FeNiSe4 (C2/m, monoclinic), sheet, 2-layer | DFT-LDA | net moment 0.23 μB/atom
In2MnNiO6 (P21/c), (010) surface, 10.6 Å film | HSE | net moment 0.50 μB/atom
MgMn2F6(0001) surface (R-3, rhombohedral), 5.1 Å thick layer | HSE12 | net moment 1.11 μB/atom
FeCo2Si2 (Pmma) | r²SCAN | net moment 0.57 μB/atom
YbFe4Ge2 (P42/mnm), (100) surface, 10.6 Å film | GGA-PBEsol | net moment 0.73 μB/atom
GdCu2Ge2 (I4/mmm, tetragonal) | HSE03 | net moment 1.41 μB/atom
Co3Ni2Ag (P-6m2) | BEEF-vdW | net moment 1.04 μB/atom
Ti3Pd4In2(10-10) surface (P-3m1, trigonal), 3.8 Å thick layer | r²SCAN | net moment 0.41 μB/atom
CoNi5 (P4/mmm), (101) surface, 9.5 Å film | HSE (remark: doubtful: the cells may be in different spin or electronic states, so their differences needn't come from the stated change) | net moment 1.06 μB/atom
Mn3PtS8 (R-3m, rhombohedral), sheet, 1L | DFT-LDA | net moment 0.75 μB/atom
NaMoF6(001) surface (Fm-3m, cubic), 8.3 Å thick layer | r²SCAN | net moment 0.12 μB/atom
CrTiHfN3(11-20) surface (P3m1, trigonal), 7.7 Å thick layer | HSE03 (remark: not the ground state; doubtful: the cells may be in different spin or electronic states, so their differences needn't come from the stated change) | net moment 0.54 μB/atom
CoNiCu2 (C2/m) | r²SCAN | net moment 0.60 μB/atom
CaPdMnGe2 (I-4m2, tetragonal) | HSE | net moment 0.79 μB/atom
Ti4RhCo(101) surface (P4/mmm, tetragonal), 11.4 Å thick layer | GGA-PBEsol (remark: doubtful: the cell isn't fully relaxed) | net moment 0.00 μB/atom
HfIrCoIn(110) surface (F-43m, cubic), 6.7 Å thick layer | HSE | net moment 0.24 μB/atom